Relaxed structures from a DFT study of interstitial Be at the threading screw (c-type) dislocation in AlN (P63mc)

They can include metastable forms and reference structures, such as a clean host or a free molecule. Learned potentials proposed many of the starting structures, and made any amorphous part.

The defect in the dipole's cell (Al336BeN336), relaxed in r2SCAN:
673
Lattice="17.0646 -18.8737 2.4891 20.2065 18.8737 -2.4891 0 0 9.9566" pbc="T T T"
N 26.652 11.68 -1.411
N 17.384 11.679 -1.309
N 15.852 14.344 -1.265
N 20.472 11.689 -1.19
N 23.564 11.691 -1.226
N 18.93 14.4 -1.062
Al 14.231 9.906 -1.02
N 22.026 14.399 -1.025
Al 26.674 9.877 -0.873
Al 15.798 7.233 -0.826
Al 25.114 7.187 -0.76
Al 17.355 9.887 -0.756
Al 15.803 12.549 -0.796
N 20.47 17.102 -0.754
Al 18.899 7.191 -0.652
Al 23.567 9.884 -0.689
Al 25.129 12.576 -0.665
Al 17.34 4.51 -0.567
Al 23.563 4.487 -0.552
Al 22.008 7.186 -0.631
Al 20.46 9.883 -0.647
Al 18.914 12.578 -0.598
Al 22.022 12.579 -0.557
Al 20.447 4.497 -0.485
Al 17.363 15.259 -0.452
Al 20.474 15.27 -0.352
N 34.345 1.793 -0.189
N 4.914 4.512 -0.099
Al 1.807 0.884 0.119
Al 4.905 0.888 0.106
N 7.98 4.629 0.099
Al 14.103 -0.918 0.19
Al 26.503 -0.933 0.184
Al 35.958 0.874 0.186
N 31.095 1.754 0.229
N 9.335 2.09 0.179
Al 7.947 0.935 0.257
N 32.824 4.488 0.254
Al 32.782 0.849 0.368
N 9.598 7.228 0.398
Al 15.759 -3.579 0.485
Al 6.458 3.606 0.488
N 11.16 9.923 0.537
N 11.067 -4.506 0.603
N 11.157 4.523 0.586
N 29.781 -4.491 0.67
Al 29.625 -1.506 0.671
Al 11.063 1.512 0.674
N 29.708 4.508 0.68
Al 12.662 -3.527 0.823
Al 7.981 6.366 0.806
N 12.708 7.227 0.757
Al 26.592 -6.341 0.866
Al 28.056 -3.8 0.881
Al 9.45 3.788 0.884
N 28.186 7.191 0.875
N 14.26 9.926 0.883
N 12.869 1.976 1.032
Al 31.295 3.545 0.958
N 26.637 9.876 1.027
N 7.988 -4.487 1.064
N 28.128 1.82 1.132
N 26.596 4.511 1.089
N 14.276 4.569 1.091
N 15.814 7.225 1.075
N 25.076 7.193 1.137
N 17.367 9.904 1.142
N 15.824 12.612 1.097
Al 11.133 -6.289 1.183
N 31.426 -1.906 1.154
N 9.572 -1.732 1.233
Al 11.118 6.324 1.163
N 18.899 7.186 1.248
N 23.546 9.895 1.212
N 25.102 12.595 1.237
Al 9.575 -8.996 1.324
Al 29.744 -6.272 1.276
N 17.337 4.482 1.333
Al 29.776 6.286 1.286
N 21.991 7.184 1.27
Al 12.673 9.022 1.315
N 20.457 9.892 1.253
N 18.924 12.601 1.3
N 22.012 12.599 1.343
N 4.916 -4.477 1.361
N 20.433 4.476 1.416
N 23.528 4.479 1.35
N 17.398 15.306 1.439
Al 9.572 -3.615 1.518
N 6.442 -1.773 1.541
N 25.056 1.783 1.508
Al 28.18 3.649 1.529
Al 28.223 8.979 1.467
Al 14.227 11.718 1.485
N 20.479 15.299 1.545
Al 8.024 -6.302 1.558
N 15.758 1.756 1.568
N 18.865 1.773 1.649
N 21.969 1.774 1.642
Al 12.7 3.696 1.554
Al 26.652 6.306 1.624
Al 14.232 6.359 1.571
Al 15.786 9.021 1.625
Al 31.346 -3.628 1.68
N 3.367 -1.77 1.692
N 34.409 -1.761 1.709
Al 25.107 8.983 1.716
Al 26.661 11.649 1.672
Al 29.561 0.97 1.803
Al 17.329 6.304 1.807
Al 23.55 6.292 1.843
Al 18.897 8.989 1.802
Al 22.006 8.985 1.834
Al 17.353 11.69 1.766
Al 15.796 14.399 1.783
Al 6.481 -3.608 1.928
N 20.389 -0.921 1.949
Al 15.764 3.615 1.905
Al 25.094 3.609 1.917
Al 20.441 6.293 1.901
Al 20.462 11.679 1.887
Al 23.567 11.679 1.853
N 17.282 -0.926 1.974
N 23.459 -0.928 1.952
N 26.416 -0.917 2.026
N 1.802 0.924 2.02
N 4.908 0.934 2.012
Al 18.92 14.37 2.019
Al 3.375 -3.602 2.097
N 14.08 -0.972 2.11
N 7.952 0.949 2.123
N 35.948 0.925 2.081
Al 18.874 3.605 2.058
Al 21.985 3.601 2.06
Al 22.026 14.372 2.053
N 18.855 -3.612 2.24
N 21.965 -3.614 2.245
Al 7.891 -0.879 2.233
Al 10.672 -0.7 2.212
Al 26.565 0.906 2.152
Al 14.127 0.953 2.179
N 29.295 -0.769 2.268
Al 17.303 0.914 2.32
Al 20.415 0.912 2.338
Al 23.518 0.911 2.3
N 32.753 0.931 2.277
Al 20.489 17.065 2.318
N 18.864 -14.379 2.352
N 20.418 -6.298 2.423
N 15.742 -3.618 2.38
N 25.076 -3.62 2.376
Al 32.771 -0.989 2.376
Al 1.818 -0.91 2.407
Al 4.908 -0.908 2.354
Al 35.974 -0.916 2.428
N 10.979 1.017 2.441
N 6.475 3.63 2.394
N 15.736 -14.388 2.459
N 17.309 -11.696 2.528
N 20.422 -11.679 2.49
N 18.866 -8.994 2.518
N 21.974 -8.977 2.545
N 17.309 -6.303 2.484
N 23.534 -6.303 2.51
N 23.52 -11.637 2.603
N 15.76 -9.009 2.637
Al 18.844 -1.781 2.643
Al 21.932 -1.782 2.643
N 14.195 -11.69 2.711
N 25.097 -8.983 2.723
N 14.204 -6.342 2.69
N 12.633 -3.681 2.728
N 28.164 -3.683 2.731
Al 15.727 -1.766 2.716
Al 24.964 -1.78 2.734
Al 3.358 1.784 2.696
N 9.553 3.713 2.743
N 8.026 6.343 2.706
N 26.641 -6.309 2.768
Al 27.907 -1.838 2.804
Al 6.44 1.794 2.785
Al 17.317 -15.3 2.907
Al 20.423 -15.292 2.872
N 12.643 -8.998 2.893
Al 20.412 -4.48 2.89
Al 34.392 1.747 2.856
N 31.28 3.655 2.851
Al 18.874 -12.599 3.046
N 11.08 -11.685 3.01
Al 17.316 -4.481 2.955
Al 23.512 -4.483 2.961
Al 9.493 1.867 3.049
Al 4.909 4.492 2.977
Al 14.205 -15.312 3.094
Al 21.97 -12.58 3.084
Al 17.328 -9.904 3.15
Al 20.422 -9.886 3.106
Al 18.873 -7.187 3.062
Al 21.967 -7.175 3.082
N 11.086 -6.306 3.083
N 11.158 6.299 3.064
Al 15.77 -12.606 3.157
Al 23.513 -9.859 3.216
N 9.537 -8.994 3.222
Al 15.785 -7.211 3.192
N 29.793 -6.221 3.18
Al 14.237 -4.541 3.172
Al 26.595 -4.501 3.241
Al 7.977 4.539 3.229
N 29.738 6.295 3.187
N 12.709 8.998 3.215
Al 14.227 -9.901 3.336
Al 25.065 -7.184 3.259
Al 12.72 -1.959 3.315
Al 32.886 4.513 3.303
Al 12.667 -12.598 3.406
N 9.431 -3.722 3.387
Al 31.386 1.918 3.43
N 28.09 3.715 3.416
N 28.195 8.984 3.367
N 14.265 11.708 3.382
Al 26.637 -9.853 3.466
Al 12.679 -7.208 3.481
N 7.964 -6.33 3.459
N 12.666 3.539 3.451
N 14.246 6.289 3.466
N 26.611 6.324 3.525
Al 9.566 7.216 3.467
N 15.806 8.994 3.523
Al 11.124 -9.901 3.632
Al 28.195 -7.148 3.571
N 31.375 -3.45 3.593
N 25.087 8.991 3.616
Al 11.126 9.923 3.614
N 26.644 11.667 3.573
Al 11.103 -4.519 3.669
N 29.605 1.274 3.675
Al 11.074 4.517 3.683
N 17.343 6.278 3.706
N 23.534 6.278 3.745
N 18.912 8.976 3.702
N 22.004 8.981 3.735
N 17.387 11.675 3.661
N 15.883 14.365 3.668
Al 9.571 -7.213 3.842
Al 29.741 -4.411 3.761
N 6.441 -3.573 3.838
N 10.965 -1.36 3.804
N 15.779 3.571 3.796
N 25.065 3.582 3.826
Al 29.752 4.506 3.76
N 20.443 6.274 3.801
Al 12.662 7.213 3.845
N 20.474 11.686 3.788
N 23.562 11.695 3.753
Be 29.44 -0.493 3.926
Al 28.216 7.196 3.947
N 18.947 14.387 3.919
N 3.358 -3.572 3.996
N 26.543 0.889 4.013
N 18.877 3.578 3.956
N 21.975 3.575 3.96
Al 14.224 9.91 3.96
N 22.035 14.399 3.954
N 7.913 -0.86 4.08
N 14.116 0.872 4.093
Al 14.194 4.501 4.144
Al 26.667 9.872 4.11
Al 7.978 -4.596 4.181
Al 9.293 -2.053 4.209
N 17.297 0.881 4.213
N 20.412 0.882 4.237
N 23.504 0.88 4.202
Al 12.449 1.775 4.249
Al 27.975 2.02 4.174
Al 26.613 4.573 4.204
Al 15.773 7.204 4.151
Al 25.093 7.209 4.222
Al 17.348 9.879 4.218
Al 15.815 12.561 4.158
N 20.519 17.1 4.219
N 1.824 -0.876 4.304
N 4.898 -0.872 4.253
N 36.016 -0.87 4.317
N 32.939 -0.846 4.298
Al 18.886 7.187 4.324
Al 21.996 7.19 4.349
Al 20.455 9.881 4.331
Al 23.559 9.891 4.291
Al 25.129 12.579 4.314
Al 4.917 -4.505 4.44
Al 17.308 4.501 4.408
Al 23.536 4.5 4.43
Al 18.917 12.569 4.381
Al 22.022 12.58 4.422
N 18.874 -1.811 4.541
N 21.974 -1.81 4.543
Al 20.428 4.497 4.493
Al 17.39 15.252 4.52
N 15.794 -1.824 4.611
N 25.081 -1.801 4.633
N 3.387 1.813 4.596
Al 15.699 1.81 4.588
Al 25.065 1.811 4.622
Al 20.488 15.269 4.622
Al 6.447 -1.805 4.679
Al 34.466 -1.814 4.747
N 28.233 -1.708 4.653
Al 31.359 -1.694 4.715
N 6.523 1.817 4.686
Al 18.852 1.811 4.719
Al 21.969 1.809 4.721
N 17.311 -15.267 4.806
N 20.428 -15.26 4.772
N 20.428 -4.5 4.791
Al 3.371 -1.808 4.777
N 34.45 1.821 4.754
N 18.875 -12.581 4.946
N 17.321 -4.51 4.854
N 23.553 -4.497 4.863
N 9.702 1.869 4.907
N 4.939 4.504 4.879
N 14.187 -15.278 4.988
N 21.987 -12.564 4.986
N 17.324 -9.904 5.05
N 20.433 -9.882 5.007
N 18.877 -7.198 4.963
N 21.99 -7.183 4.983
Al 17.335 -0.879 5.046
Al 20.422 -0.88 5.03
N 15.757 -12.588 5.056
N 23.545 -9.861 5.116
N 15.783 -7.236 5.091
N 14.262 -4.62 5.067
N 26.698 -4.462 5.131
N 12.911 -2.079 5.148
Al 23.519 -0.872 5.051
Al 26.67 -0.874 5.071
Al 1.832 0.885 5.098
Al 4.944 0.885 5.095
N 8.057 4.528 5.12
Al 17.313 -17.097 5.217
N 14.207 -9.892 5.235
N 25.114 -7.177 5.156
Al 14.3 -0.923 5.218
Al 8.135 0.93 5.187
Al 36.008 0.88 5.161
N 32.887 4.574 5.203
N 12.649 -12.562 5.299
Al 18.878 -3.578 5.319
Al 21.98 -3.578 5.32
N 31.511 2.012 5.253
Al 18.874 -14.397 5.429
N 26.673 -9.863 5.364
N 12.649 -7.214 5.383
Al 15.785 -3.595 5.445
Al 32.958 0.905 5.37
N 9.609 7.211 5.365
Al 15.767 -14.406 5.536
N 11.093 -9.897 5.532
N 28.244 -7.163 5.466
Al 20.427 -6.276 5.502
Al 25.083 -3.565 5.461
Al 6.482 3.589 5.482
N 11.156 9.902 5.514
Al 17.329 -11.703 5.605
Al 20.424 -11.686 5.568
Al 18.878 -8.988 5.595
Al 21.973 -8.97 5.625
Al 17.334 -6.289 5.559
Al 23.531 -6.27 5.594
N 11.09 -4.51 5.568
N 11.177 4.518 5.577
Al 23.514 -11.657 5.691
Al 15.792 -9.01 5.717
N 9.542 -7.207 5.743
N 29.827 -4.418 5.66
Al 11.188 -1.493 5.652
Al 29.835 1.286 5.713
N 29.741 4.496 5.664
N 12.704 7.208 5.742
Al 14.232 -11.688 5.786
Al 25.083 -8.965 5.801
Al 14.266 -6.353 5.784
Al 26.645 -6.254 5.832
Al 28.199 -3.42 5.785
Al 9.581 3.543 5.804
Al 8.019 6.308 5.776
N 28.189 7.199 5.848
Al 12.798 -3.774 5.857
N 14.261 9.898 5.859
Al 12.679 -9.003 5.972
N 9.382 -1.962 6.021
N 28.052 1.896 5.998
Al 31.414 3.701 5.99
N 14.264 4.498 6.027
N 15.808 7.199 6.047
N 26.649 9.896 6.01
Al 11.124 -11.688 6.095
Al 11.132 -6.308 6.149
N 7.976 -4.554 6.085
N 26.618 4.525 6.105
N 25.083 7.2 6.122
N 17.377 9.872 6.116
N 15.863 12.532 6.058
Al 29.735 -6.228 6.245
N 12.678 1.748 6.193
Al 11.114 6.301 6.153
N 18.904 7.177 6.225
N 21.998 7.18 6.25
N 20.462 9.887 6.232
N 23.551 9.899 6.191
N 25.114 12.606 6.213
Al 9.576 -8.999 6.3
N 4.918 -4.472 6.339
N 17.339 4.482 6.311
N 23.542 4.467 6.331
Al 29.777 6.293 6.254
Al 12.673 9.005 6.292
N 18.932 12.588 6.282
N 22.02 12.6 6.322
N 20.442 4.472 6.394
Al 28.23 8.988 6.446
Al 14.238 11.686 6.448
N 17.398 15.284 6.426
Al 9.552 -3.68 6.543
N 25.11 1.734 6.526
N 15.808 1.783 6.492
Al 12.677 3.63 6.482
Al 28.202 3.631 6.55
Al 14.227 6.312 6.525
N 20.488 15.298 6.521
Al 8.018 -6.344 6.561
N 31.606 -1.822 6.577
N 34.56 -1.787 6.644
N 6.496 -1.744 6.575
N 18.886 1.774 6.62
N 21.992 1.766 6.624
Al 26.661 6.318 6.617
Al 15.787 8.998 6.597
Al 26.685 11.681 6.65
Al 31.387 -3.667 6.678
N 3.394 -1.767 6.678
Al 25.116 8.993 6.697
Al 17.374 11.647 6.746
Al 17.333 6.301 6.785
Al 23.559 6.286 6.822
Al 18.906 8.976 6.781
Al 22.013 8.983 6.812
Al 23.578 11.685 6.83
Al 15.865 14.262 6.792
Al 6.489 -3.603 6.908
N 20.432 -0.923 6.929
N 23.55 -0.934 6.944
Al 15.772 3.617 6.883
Al 25.115 3.588 6.896
Al 20.448 6.288 6.88
Al 20.473 11.675 6.866
N 26.774 -1.022 7.017
N 17.334 -0.926 6.952
N 1.831 0.926 7
N 4.953 0.936 6.99
Al 18.883 3.604 7.033
Al 21.997 3.595 7.041
Al 18.935 14.363 6.994
Al 22.038 14.374 7.031
N 17.336 -17.062 7.118
Al 3.384 -3.6 7.079
N 14.296 -0.934 7.082
Al 26.725 0.895 7.12
N 35.991 0.924 7.069
N 8.16 0.984 7.108
N 18.874 -3.612 7.219
N 21.985 -3.616 7.219
Al 8.128 -0.941 7.179
Al 30.342 -0.666 7.23
Al 11.566 0.733 7.175
Al 14.354 0.894 7.19
N 32.911 0.918 7.247
N 18.881 -14.377 7.33
Al 4.952 -0.905 7.337
Al 17.343 0.915 7.293
Al 20.438 0.911 7.317
Al 23.553 0.905 7.291
Al 20.503 17.06 7.306
N 15.765 -14.372 7.436
N 20.428 -6.3 7.402
N 15.767 -3.62 7.351
N 25.101 -3.63 7.353
N 11.276 -0.985 7.409
Al 1.851 -0.908 7.389
Al 33.11 -0.916 7.38
Al 36.056 -0.917 7.415
N 6.497 3.626 7.378
N 17.32 -11.689 7.506
N 20.434 -11.683 7.469
N 18.874 -8.994 7.496
N 21.984 -8.985 7.524
N 17.32 -6.305 7.46
N 23.542 -6.301 7.492
N 23.545 -11.668 7.587
N 15.769 -8.999 7.617
Al 18.88 -1.781 7.624
Al 21.983 -1.785 7.617
N 29.832 1.037 7.625
N 14.215 -11.662 7.686
N 25.102 -8.991 7.697
N 14.221 -6.328 7.684
N 26.659 -6.324 7.72
N 12.693 -3.695 7.715
N 28.23 -3.655 7.709
Al 15.803 -1.783 7.737
Al 25.114 -1.781 7.669
Al 3.386 1.786 7.671
Al 6.512 1.776 7.72
N 9.609 3.694 7.71
N 8.038 6.349 7.669
Al 20.44 -15.293 7.849
Al 17.335 -15.295 7.884
N 12.646 -8.988 7.872
Al 17.332 -4.486 7.929
Al 20.427 -4.48 7.868
Al 23.528 -4.478 7.945
Al 34.442 1.775 7.863
N 31.333 3.647 7.879
Al 18.883 -12.597 8.024
N 11.09 -11.673 7.996
Al 18.88 -7.188 8.041
N 11.091 -6.28 8.05
Al 12.753 -1.848 8.013
Al 4.92 4.484 7.958
Al 14.235 -15.288 8.053
Al 15.782 -12.594 8.132
Al 21.982 -12.589 8.065
Al 17.335 -9.9 8.13
Al 20.429 -9.889 8.085
Al 21.975 -7.179 8.06
N 29.781 -6.284 8.148
N 11.162 6.317 8.055
Al 23.525 -9.878 8.191
N 9.541 -8.976 8.201
Al 15.796 -7.205 8.179
Al 25.076 -7.188 8.224
Al 14.267 -4.524 8.199
Al 26.626 -4.515 8.163
Al 31.334 1.822 8.239
Al 8.005 4.55 8.159
N 29.74 6.279 8.154
N 12.713 9.003 8.193
Al 14.236 -9.884 8.316
Al 28.167 -1.938 8.294
Al 9.52 1.972 8.301
Al 32.914 4.503 8.318
N 28.198 8.976 8.345
Al 12.699 -12.554 8.389
Al 26.635 -9.872 8.441
N 9.584 -3.519 8.441
N 28.199 3.542 8.446
N 12.818 3.736 8.353
N 14.287 6.342 8.426
N 14.27 11.693 8.353
Al 12.683 -7.196 8.454
N 8.004 -6.272 8.456
N 31.46 -3.781 8.53
N 26.644 6.276 8.512
Al 9.567 7.215 8.451
N 15.82 9.008 8.499
Al 11.126 -9.888 8.613
Al 28.186 -7.176 8.551
Al 11.144 4.529 8.642
N 25.099 8.979 8.594
Al 11.124 9.906 8.594
Al 11.176 -4.498 8.666
Al 29.768 -4.507 8.735
Al 29.79 4.496 8.744
N 17.358 6.286 8.688
N 23.548 6.267 8.721
N 18.917 8.978 8.683
N 22.009 8.979 8.713
Al 9.588 -7.194 8.834
N 6.471 -3.559 8.799
N 29.917 -1.385 8.803
N 11.278 1.382 8.777
N 15.811 3.584 8.793
N 25.093 3.554 8.788
N 20.454 6.274 8.779
Al 12.679 7.224 8.812
N 18.899 3.577 8.932
N 21.994 3.571 8.939
Al 28.227 7.185 8.932
N 3.376 -3.571 8.977
N 26.703 0.821 9.029
N 14.332 0.874 9.038
Al 8.059 -4.486 9.138
N 8.136 -0.859 9.094
Al 28.357 1.762 9.146
Al 14.275 4.606 9.143
N 4.953 -0.871 9.23
N 33.005 -0.881 9.223
N 17.354 0.881 9.193
N 20.439 0.881 9.216
N 23.548 0.872 9.184
Al 12.954 2.067 9.176
Al 26.671 4.488 9.159
Al 31.592 -2.062 9.27
Al 9.807 -1.76 9.251
N 1.839 -0.879 9.287
N 36.022 -0.885 9.314
Al 4.947 -4.493 9.415
N 18.843 -1.81 9.524
N 21.946 -1.818 9.512
Al 6.555 -1.798 9.594
N 15.712 -1.808 9.639
N 25.018 -1.844 9.555
N 3.355 1.813 9.57
N 6.445 1.833 9.616
Al 15.806 1.815 9.629
Al 25.149 1.793 9.566
N 20.441 -15.259 9.749
Al 3.404 -1.806 9.748
Al 18.89 1.812 9.705
Al 22.001 1.806 9.698
N 17.325 -15.264 9.785
N 17.294 -4.502 9.832
N 20.411 -4.501 9.769
N 23.522 -4.512 9.844
Al 34.481 -1.829 9.774
N 18.876 -12.578 9.925
N 18.864 -7.194 9.942
N 12.531 -1.856 9.871
N 14.211 -15.267 9.958
N 15.761 -12.581 10.034
N 21.989 -12.572 9.965
N 17.317 -9.893 10.03
N 20.427 -9.884 9.985
N 21.975 -7.19 9.959
Al 17.295 -0.877 10.036
Al 20.403 -0.883 10.006
Al 23.488 -0.889 10.007
N 23.534 -9.875 10.089
N 15.757 -7.205 10.077
N 25.08 -7.225 10.125
N 26.588 -4.626 10.061
N 14.18 -4.518 10.09
N 27.904 -2.099 10.123
Al 17.34 -17.091 10.199
N 14.203 -9.887 10.216
N 12.657 -12.57 10.29
N 26.667 -9.872 10.344
Al 18.86 -3.578 10.297
Al 21.961 -3.58 10.3
Al 18.883 -14.394 10.407
N 12.634 -7.204 10.352
Al 25.06 -3.598 10.425
Al 15.78 -14.398 10.512
Al 20.426 -11.687 10.546
N 11.091 -9.896 10.511
N 28.226 -7.188 10.458
Al 17.321 -6.281 10.541
Al 20.417 -6.277 10.479
Al 17.329 -11.696 10.584
Al 18.874 -8.985 10.574
Al 21.968 -8.975 10.601
Al 23.517 -6.285 10.565
Al 23.516 -11.665 10.66
Al 15.781 -8.993 10.696
N 9.544 -7.199 10.73
Al 14.235 -11.685 10.77
Al 25.067 -8.992 10.778
Al 14.224 -6.298 10.755
Al 12.675 -8.992 10.95
Al 11.124 -11.691 11.068
N 17.299 -17.068 12.1
